Simulation summary

crystal, space group, case, theory, remark, result
W, No. 229, γ-line for a rigid shift of 1/2[11-1] on the (112) plane, LDA on r2SCAN geometries, not checked against measurements, γus (normal relaxation only) 1891 mJ/m²
BN, No. 216, "γ-line for a rigid shift of 1/6[11-2] on the (111) plane, glide set, p-type, free carriers 2×10²⁰ /cm³", HSE06 on r2SCAN geometries, not checked against measurements, "γus (normal relaxation only) 3554 mJ/m²; γ-surface energy at the full slip vector, atoms relaxed only perpendicular to the slip plane 207 mJ/m²"
In, No. 139, γ-line for a rigid shift of 1/2[1-1-1] on the (110) plane, RPBE on r2SCAN geometries, not checked against measurements, γus (normal relaxation only) 106 mJ/m²
InAs, F-43m, "slip by 1/2[1-10] on (111), in the shuffle set, with 10×10²⁰ free holes per cm³", r²SCAN, not checked against measurements, "unstable stacking fault energy γ_usf with in-plane relaxation also allowed 750 mJ/m²; normalized displacement at the GSFE curve maximum, with sideways relaxation also allowed 0.5"